Calculated properties

harmonic transition-state theory on r²SCAN+rVV10//rev-vdW-DF2 gives Cl transfer to the surface, SiCl3OC(CH3)(CHC(CH3)(O))* → SiCl2OC(CH3)(CHC(CH3)(O))* + Cl*, on Ni/Si-terminated NiSi(111) (remark: the same calculation in rev-vdW-DF2 missed its lab check on barriers; a lower, chelated state may have been missed; the saddle is mainly another motion than the bond's breaking) a log10 of the rate constant of the forward reaction in s⁻¹ at 200 °C of 2.6, a log10 of the rate constant of the forward reaction in s⁻¹ at 300 °C of 4.2 and a log10 of the rate constant of the forward reaction in s⁻¹ at 400 °C of 5.4.

PBEsol ΔSCF on r²SCAN+rVV10 geometries predicts that a surface Ti atom (bonded to 3 N and 3 F; 1.3 Å below the surface's top heavy atom; one of 12 alike) of TiN(111), with a full layer of F in the places of the next N (remark: its lab check passed, but had no case like this; an idealized termination) has a Ti 2p3/2 CLS relative to the substrate component of -0.16 eV.

r²SCAN with HSE06 band edges predicts that Fe on Ge's site in zinc-blende GeSi (space group F-43m) (remark: less sure for a partly filled d or f shell; this method missed its lab check) has a trap level E_t − E_v (0/1-) of 0.58 eV and a trap depth E_c − E_t (0/1-) of 0.52 eV.

B2GP-PLYP-D3(BJ)//ωB97X-D3(BJ) predicts that the gas-phase dissociative ionization e⁻ + TaCl4(dmp) → TaCl3(dmp) + Cl⁺ + 2 e⁻ (dmp: 3-dimethylaminopropyl) (remark: not checked against measurements) has a thermochemical threshold E_th(0 K) of 16.82 eV.

LDA predicts that AlN in the flat-layer P6_3/mmc-type hexagonal structure (planarity imposed), with Mg on 25% and Si on 25% of cation sites (zero stress, one Al24Mg12Si12N48 special quasirandom structure (SQS)) (remark: not checked against measurements) has a relative energy with respect to the wurtzite phase of 221.8 meV per formula unit.

r²SCAN on r²SCAN+rVV10 geometries gives a C atom (in C4H12N2Ti; bonded to 3 H and N; one of 4 alike) of the adsorbed product of the step O-H* + O-Ti(NMe2)3* → (O)2Ti(NMe2)2* + HNMe2 (earlier: Ti(NMe2)4 binds at O-H and loses NMe2 as HNMe2) on hydroxylated anatase TiO2(001) at a terminal OH coverage of 4.7 nm⁻² (0.78 nm⁻² coverage) (remark: the real surface's full reconstruction is left out; the product may have lower forms) a ground-state QTAIM charge of C of 0.47 e, a C Bader charge (core-hole state, incl. hole charge) of -0.75 e, an increase in the adsorbate's Bader electron population with the core hole (an overestimate of the charge transfer) of 0.21 and a range (max − min) of C 1s shifts over like atoms in the initial-state approximation of 0.20 eV.

LDA on r²SCAN geometries predicts that shear displacement of 1/2[1-10] across the (110) slip plane in AlP (space group No. 216) (remark: not checked against measurements) has a γ_usf with in-plane atomic positions held fixed and relaxation along the plane normal of 1546 mJ/m².

HSE06 on r²SCAN geometries predicts that an O atom (bonded to 2 In and 1 Ga; 3.10 Å from the defect) at interstitial H (charge +1; as a hydroxyl; nearest metals In at 2.6 Å, Zn at 2.6 Å, In at 2.7 Å, In at 2.8 Å and Ga at 3.2 Å) in a-In–Ga–Zn–O with cation ratio In:Ga:Zn = 4:1:1 (remark: such values missed their lab check; a learned potential made the glass) has an electric quadrupole coupling constant C_Q of the O-17 nucleus of 5.05 MHz.

HSE06 gives H at an interstitial site complexed with a N self-interstitial in wurtzite AlN (charge +1, spin 1/2, about C1 symmetry, nucleus: N with 1 N at 1.34 Å and 2 Al at 1.85 to 1.86 Å, part of the defect and with the most spin) a p contribution to the site's PAW-sphere spin magnetisation of 0.433 electrons.

transition-state theory on optB88-vdW//r²SCAN+rVV10 gives MoCl5 adsorbed on a full inhibitor layer of acetylacetone (enol) (bound by Hacac → C5H7O2* + ½ H2; 2.5 per nm²), less one molecule per cell, on bare Ru(0001) (1.57 nm² cell, gas at 10 Pa) (remark: not checked against measurements; with estimated vibrations) a log10 of the equilibrium fractional coverage of the molecular (non-dissociated) precursor state at 400 °C, ignoring its reactions of 0.0.

HSE06 on r²SCAN geometries gives a Ga atom (neighbours O at 1.83, 1.85 and 1.93 Å; nearest metal Ga at 3.07 Å; 1.91 Å from the defect) with the most spin in its sphere at an O vacancy (charge +1; the missing O was bonded to 3 Ga; nearest metals Ga at 1.9 Å, Ga at 2.3 Å, Ga at 2.5 Å, Ga at 2.7 Å and Ga at 2.9 Å) in amorphous Ga2O3 (remark: a learned potential made the glass; the structure isn't a minimum in HSE06; this form is never the stable one in HSE06) a s contribution to the local spin moment in the PAW sphere of 0.149 electrons, a p spin population ρ_p inside the atom's PAW sphere of 0.110 electrons and an on-site d spin population (PAW sphere) of 0.006 electrons.

one-shot HSE06 on r²SCAN+rVV10 orbitals and geometries gives an isolated slab with 5 metal-atom layers built from bulk Fm-3m ZrO2 in the (100) orientation (no adsorbates, symmetry imposed) (remark: not checked against measurements; keeps its phase only while its symmetry is held; the k-mesh can miss a band edge) an IP (average of both sides) of 8.19 eV, an electron affinity referenced to the mean vacuum level of the two surfaces of 3.50 eV and a theoretical E_gap (counting any surface states) of 4.69 eV.

r²SCAN+rVV10 gives wurtzite Al0.75Sc0.25N in which Hf replaces 4.17% of the cations and C replaces 4.17% of the anions (zero stress, one Al34Sc12Hf2C2N46 special quasirandom structure (SQS)) a mean in-plane Born effective charge of Al (plane normal to c) of 2.62 e, an average Born effective charge of Al along the c axis of 2.74 e, a mean in-plane Born effective charge of Sc (plane normal to c) of 3.05 e, an average Born effective charge of Sc along the c axis of 3.35 e, a mean in-plane Born effective charge of Hf (plane normal to c) of 3.13 e and an average Born effective charge of Hf along the c axis of 3.91 e.

r²SCAN with HSE06 band edges + a hydrogenic model with r²SCAN's band mass predicts that interstitial H in rutile SnO2 (space group P42/mnm) (remark: the host's gap may be too narrow) has a trap level E_t − E_v (1+/0) of 2.83 eV and a trap depth E_c − E_t (1+/0) of 0.02 eV.

scalar-relativistic r²SCAN predicts that an isolated pair of neutral Ar and Pt atoms (lowest electronic state found) has an energy spacing of the two most stable electronic configurations identified at an interatomic distance of 0.35 Å of 0.93 eV, an energy spacing of the two most stable electronic configurations identified at an interatomic distance of 0.4 Å of 0.85 eV, an energy spacing of the two most stable electronic configurations identified at an interatomic distance of 2.2 Å of 0.48 eV, an energy spacing of the two most stable electronic configurations identified at an interatomic distance of 2.4 Å of 0.02 eV, an energy spacing of the two most stable electronic configurations identified at an interatomic distance of 2.6 Å of 0.04 eV and an energy spacing of the two most stable electronic configurations identified at an interatomic distance of 2.8 Å of 0.04 eV.

CCSD(T)//ωB97X-D3(BJ) predicts that gaseous CN (name: cyano radical) has an adiabatic IP of 13.99 eV and an adiabatic electron affinity EA_ad of 3.86 eV.